Calculated properties

half-Heusler SnPtSc, (110) surface plane, 9.0 Å film; GGA-PBEsol; surface energy: 1.37 J/m²
PaCl4 (space group I41/amd), (001) surface, 11.2 Å film; r²SCAN (remark: doubtful: it includes the strain energy of another functional's geometry); surface energy: 0.04 J/m²
La2Cu2GeSn (space group P-6m2), (11-20) surface plane, 8.8 Å film; PET-MAD-S 1.6 (machine-learned potential); surface energy: 1.25 J/m²
Mn3Ta2Hf (space group P4/mmm), (110) surface plane, 4.3 Å film; r²SCAN+rVV10 (remark: doubtful: it includes the strain energy of another functional's geometry); surface energy: 2.58 J/m²
Al3Rh2Nb (space group P4/mmm), (110) surface plane, 8.3 Å film; r²SCAN+SOC; surface energy: 2.04 J/m²
AgPdZr (space group I4mm), (110) surface plane, 9.8 Å film; r²SCAN; surface energy: 1.48 J/m²
HfBe2 (space group P6/mmm), (11-20) surface plane, 9.4 Å film; r²SCAN; surface energy: 2.75 J/m²
Ti4MgN5 (space group Immm), (010) surface plane, 4.2 Å film; r²SCAN; surface energy: 1.40 J/m²
Al4CrHf (space group Pmma), (001) surface plane, 13.1 Å film; MACE-MPA-0 (machine-learned potential); surface energy: 1.22 J/m²
GaSb (gallium(III) antimonide) (space group I-4m2), (100) surface plane, 5.5 Å film; vdW-DF3-opt2 (remark: doubtful: it includes the strain energy of another functional's geometry); surface energy: 0.34 J/m²
Fe3Ti2Sb2 (space group R3m), (11-20) surface plane, 4.2 Å film; r²SCAN; surface energy: 1.80 J/m²
GaPtLa2 (space group P21/m), (010) surface plane, 8.6 Å film; r²SCAN; surface energy: 0.95 J/m²
CsTiSeS2 (space group P-1), (100) surface, 21.5 Å film; GAM (remark: doubtful: it includes the strain energy of another functional's geometry); surface energy: 0.18 J/m²
Bi2LaSb2 (space group Cmcm), (001) surface plane, 4.7 Å film; GGA-PBEsol; surface energy: 0.58 J/m²
MoVSi (space group P-62m), (10-10) surface plane, 17.2 Å film; r²SCAN; surface energy: 2.61 J/m²
HfIn2Cl2Br4 (space group C2/m), (110) surface plane, 11.7 Å film; LDA (remark: doubtful: it includes the strain energy of another functional's geometry); surface energy: 0.04 J/m²